tetragonal Al2Lu3 in P4/mbm, #127; r2SCAN+rVV10; D_calc 8.10 g/cc; energy relative to the most stable decomposition products 37 meV per atom; cohesive energy per atom 4.59 eV per atom; DOS at the Fermi level 0.65 per eV per atom
double perovskite InBa2SbO6; r²SCAN; D_calc 7.08 g/cc; energy relative to the most stable decomposition products -73 meV per atom; cohesive energy per atom 5.02 eV per atom [experiment: InBa2SbO6 (tetragonal): density = 7.33 g/cm³]
Ca2Sb in I4/mmm; r2SCAN+rVV10; D_calc 3.58 g/cc; cohesive energy per atom 3.47 eV per atom [experiment: Ca2Sb (I4mm): density = 3.65 g/cm³ (single crystal)]
monoclinic TiNa2O3 in C2/m, #12; r²SCAN; D_calc 3.53 g/cc; cohesive energy per atom 5.21 eV per atom [experiment: TiNa2O3 (phase not stated): density = 3.19 g/cm³]
tetragonal LaOCl in P4/nmm; r2SCAN+rVV10; D_calc 5.45 g/cc; cohesive energy per atom 6.38 eV per atom [experiment: density = 5.41 g/cm³ (PbFCl type, X-ray density from lattice constants, X-ray diffraction)]
monoclinic Sr3As10P4 in P21/c, #14; r2SCAN+rVV10; D_calc 4.42 g/cc; energy relative to the most stable decomposition products 45 meV per atom; cohesive energy per atom 3.48 eV per atom
ScAl2BO2 in P-3m1; r²SCAN; D_calc 3.25 g/cc
orthorhombic PbGe2Se3 in Cmc21, #36; optB88-vdW; D_calc 6.24 g/cc
trigonal cesium hexachlorohafnate (Cs2HfCl6) in P-3m1, #164; r2SCAN+rVV10; D_calc 4.09 g/cc; energy relative to the most stable decomposition products 8 meV per atom; cohesive energy per atom 4.20 eV per atom [experiment: Cs2HfCl6 (Fm-3m): density = 3.9 g/cm³ (single crystal)]
CuZn2GaS4 in I-4; r²SCAN; D_calc 4.27 g/cc; energy relative to the most stable decomposition products 5 meV per atom
RbCdAs3O6 in Pbcm; r²SCAN; D_calc 4.01 g/cc; energy relative to the most stable decomposition products 40 meV per atom; cohesive energy per atom 3.89 eV per atom
hexagonal Y2La3Si3 in P63/mcm, #193; r²SCAN; D_calc 5.06 g/cc; energy relative to the most stable decomposition products 41 meV per atom; cohesive energy per atom 4.94 eV per atom; DOS at the Fermi level 0.61 per eV per atom
NaSrBiI2 in P4/nmm; r2SCAN+rVV10; D_calc 5.51 g/cc; energy relative to the most stable decomposition products 9 meV per atom; cohesive energy per atom 3.09 eV per atom; DOS at the Fermi level 0.10 per eV per atom
tetragonal ZnLiNaBr4 in I-4, #82; r2SCAN+rVV10; D_calc 3.64 g/cc; energy relative to the most stable decomposition products 37 meV per atom
Li3HS in Pm-3m; r2SCAN+D4; D_calc 1.66 g/cc; energy relative to the most stable decomposition products 54 meV per atom
tetragonal Pd2MgNaSb2 in P-4m2, #115; r²SCAN; D_calc 6.51 g/cc; energy relative to the most stable decomposition products 93 meV per atom; cohesive energy per atom 3.20 eV per atom; DOS at the Fermi level 0.50 per eV per atom
cubic Au3Rb4H in Im-3m, #229; r2SCAN+rVV10; D_calc 6.15 g/cc; energy relative to the most stable decomposition products 68 meV per atom; cohesive energy per atom 2.33 eV per atom
monoclinic Li3N3Br2 in C2/m, #12; r²SCAN; D_calc 2.37 g/cc
cubic Ga12NiLu4 in Im-3m, #229; r²SCAN; D_calc 8.97 g/cc; energy relative to the most stable decomposition products -6 meV per atom; cohesive energy per atom 3.84 eV per atom; DOS at the Fermi level 0.16 per eV per atom
cubic Ag3Cl4 in Pm-3m, #221; r²SCAN; D_calc 5.01 g/cc; energy relative to the most stable decomposition products 29 meV per atom; cohesive energy per atom 2.57 eV per atom; DOS at the Fermi level 0.60 per eV per atom
orthorhombic Al3Th3Si in Imm2, #44; r²SCAN; D_calc 7.72 g/cc; energy relative to the most stable decomposition products 47 meV per atom; cohesive energy per atom 5.27 eV per atom; DOS at the Fermi level 0.62 per eV per atom
hexagonal CdPtSr in P-62m, #189; LDA; D_calc 9.70 g/cc; DOS at the Fermi level 0.28 per eV per atom
tetragonal Ir2Ru2NdB4 in I41cd, #110; r2SCAN+rVV10; D_calc 12.00 g/cc; energy relative to the most stable decomposition products 63 meV per atom; DOS at the Fermi level 0.42 per eV per atom
tetragonal ZnTc2Ti3Zr2 in P4/mmm, #123; r²SCAN; D_calc 7.12 g/cc; cohesive energy per atom 5.24 eV per atom; DOS at the Fermi level 0.968 per eV per atom
trigonal HgBi2Pb2Te5 in P-3m1, #164; r2SCAN+rVV10; D_calc 7.97 g/cc; energy relative to the most stable decomposition products 34 meV per atom; cohesive energy per atom 2.75 eV per atom
hexagonal AlCu2Mg in P63/mmc, #194; r²SCAN; D_calc 5.03 g/cc; energy relative to the most stable decomposition products 46 meV per atom; cohesive energy per atom 3.47 eV per atom; DOS at the Fermi level 0.25 per eV per atom
triclinic LiAsP2O7 in P1, #1, NM calculation; r²SCAN; D_calc 3.23 g/cc; cohesive energy per atom 4.89 eV per atom
orthorhombic HfScTe4I in Pmm2, #25; r2SCAN+rVV10; D_calc 6.04 g/cc; energy relative to the most stable decomposition products 72 meV per atom; cohesive energy per atom 4.16 eV per atom; DOS at the Fermi level 0.17 per eV per atom
orthorhombic In3AsTeSe2 in Pmm2, #25; GGA-PBE; D_calc 5.11 g/cc; energy relative to the most stable decomposition products 24 meV per atom; cohesive energy per atom 2.89 eV per atom; DOS at the Fermi level 0.08 per eV per atom
tetragonal GaNi5Sb in P4/mmm, #123; r²SCAN; D_calc 8.89 g/cc; energy relative to the most stable decomposition products 47 meV per atom; cohesive energy per atom 4.28 eV per atom; DOS at the Fermi level 0.34 per eV per atom
tetragonal RhScH in P4/mmm, #123; GGA-PBEsol; D_calc 7.01 g/cc; DOS at the Fermi level 0.30 per eV per atom
monoclinic ZnN4H8Cl2 in C2/m, #12; r2SCAN+D4; D_calc 2.40 g/cc